When LiCuZnGeS4 (I-4) is calculated with hybrid DFT (HSE06), the average volume per atom is 19 Å³/atom. We ran r2SCAN+rVV10 on the (110) surface of Li2Hg3Cd6SnTe4Se8 (P-4) (remark: perhaps lowered by a distortion) and found that its surface formation energy is 0.4 J m-2. We ran r2SCAN+rVV10 on Rb₇Hg₄TlTe₄ (rubidium mercury thallium telluride) (P4̄3m, No. 215) (remark: with spin-orbit coupling) and found that its energy above the convex hull of competing phases is 35 meV atom⁻¹. We ran DFT (r2SCAN) on K₄Te₂S (P4₂/mcm, No. 132) and found that its average volume per atom is 36 Å³/atom. We ran r2SCAN+rVV10 on the (010) surface of Al6ON5Cl (Cc) and found that its surface formation energy is 1.8 J m-2. When MgCd₂O₃ (magnesium cadmium oxide) (C2/m, No. 12) is calculated with the study of doping limits (r2SCAN, against HSE06's band edges), the p-type Fermi level limit above E_v is 0.42 eV and the n-type doping limit below the conduction band minimum is -0.99 eV. When Ba₂CuWO₆ (barium copper tungsten oxide) (I4/mmm, No. 139) is calculated with r2SCAN+U, the bulk modulus is 130 GPa. When SnGe₃O₈ (P4̄2₁m, No. 113) is calculated with an optimally tuned hybrid (PBE-based), the tuned fraction of short-range exact exchange is 26.4 % and the ⟨r²⟩ − ⟨r⟩² of the Wannier function used for tuning is 0.79 Å². We ran DFT (r2SCAN) on GaScSiO₅ (Pnma, No. 62) and found that its modulus of elasticity in shear is 64 GPa and its Young's modulus is 166 GPa. We ran DFT (r2SCAN) on Ti₈In₃O₄Te₈ (P4/mmm, No. 123) and found that its crystallographic density D_x is 5.44 g/cc, its energy above the convex hull of competing phases is 40 meV atom⁻¹, its cohesive energy (E_coh) is 4.64 eV per atom and its DOS at E_F is 0.25 per eV per atom. We ran HSE06+D3 on CdCuAgGeS₄ (I4̄, No. 82) and found that its magnetic moment is 0.0 μ_B/atom. When the (1 1 1) surface plane of Ni₃Si (nickel silicide) (Pm3̄m, No. 221) is calculated with RPBE, the E_ad of H using RPBE is -0.77 eV, the OH adsorption energy (RPBE) is 0.08 eV and the RPBE adsorption energy difference ΔE_H − ΔE_OH is -0.84 eV. We ran r2SCAN+rVV10 on HgBe₇NiHf₈Cs₂Te₈ (P1, No. 1) and found that its average volume per atom is 23 Å³/atom. We ran r2SCAN+rVV10 on NiW₅Si₁₀P₂₀ (Cmc2₁, No. 36) and found that its bulk modulus is 83 GPa. When the (3 1 0) surface plane of MgTi₃N (magnesium titanium nitride) (Pm3̄m, No. 221) is calculated with DFT (r2SCAN), the surface formation energy is 2.2 J m-2. When ilmenite-type TiNiO₃ is calculated with hybrid DFT (HSE06), the calculated energy band gap is 4.4 eV. When CdInBr₃ (cadmium indium bromide) (Pnma, No. 62) is calculated with r2SCAN+rVV10, the average volume per atom is 30 Å³/atom. We ran DFT (r2SCAN) on W₂OsN (tungsten osmium nitride) (P6₃/mmc, No. 194) and found that its formation enthalpy is -0.3 eV per atom. We ran r2SCAN+D4 on Zr₃P₂SeI (R3m, No. 160) and found that its calculated energy band gap is 0.0 eV. We ran DFT (r2SCAN) on the (100) surface of Sc2ZrS4 (I4/mmm) and found that its work function φ is 3.6 eV. We ran RPBE on Ge₂Nb₇N₆(0001) (P6̄m2, No. 187) (slab: large) and found that its E_ad of O using RPBE is 0.93 eV. When CsNi₂Sb₂ (cesium nickel antimonide) (I4/mmm, No. 139) is calculated with r2SCAN+rVV10, the crystallographic density D_x is 6.16 g/cc, the cohesive energy (E_coh) is 3.48 eV per atom and the DOS at E_F is 0.522 per eV per atom. We ran DFT (r2SCAN) on CdAs2 (I4122) and found that its modulus of elasticity in shear is 22 GPa and its Young's modulus is 56 GPa. We ran RPBE on the (1 0 1) surface plane of CuZn₂AlS₄ (copper zinc aluminum sulfide) (I4̄2m, No. 121) (remark: on (101), O next to Cu and Zn, H to S) and found that its RPBE energy barrier for H₂O dissociation from the molecularly adsorbed state is 0.47 eV, its RPBE energy of the H₂O dissociation transition state relative to the gas-phase molecule and clean surface is -0.16 eV and its DFT-RPBE energy of side-by-side H₂O dissociation products is -0.27 eV. When CaBa₃As₂F₂(1 0 1̄) (P2₁, No. 4) is calculated with HSE06, as a correction to r2SCAN+rVV10 (remark: about 0.3 eV more on a face of like energy), the HSE06-calculated ionization energy (IE) is 3.03 eV and the EA (HSE06, most stable surface) is 0.86 eV. We ran r2SCAN+rVV10 on Ca₆N₂Te₃(112̄0) (R3̄c, No. 167) and found that its ionisation energy is 4.4 eV. When Be₃WN₄ (beryllium tungsten nitride) (I4̄2m, No. 121) is calculated with r2SCAN+rVV10, the calculated minimum vertical gap between the valence and conduction bands is 3.72 eV. When Sr2ZnTaO5F (Pc) is calculated with DFT (r2SCAN), the magnetic moment is 0.0 μ_B/atom. When Ga₂Hf₅N₃ (gallium hafnium nitride) (R3̄m, No. 166) is calculated with DFT (r2SCAN), the bulk modulus is 186 GPa. We ran DFT (PBEsol) on Au₄Cu₂₀La₁₁Ba₂Cs (R3̄m, No. 166) and found that its formation enthalpy is -0.2 eV per atom. When Ba₅O₄Te (Cmcm, No. 63) is calculated with DFT (r2SCAN), the magnetic moment is 0.0 μ_B/atom. When SrY2Si3O10 (P-1) is calculated with DFT (r2SCAN), the bulk modulus is 98 GPa.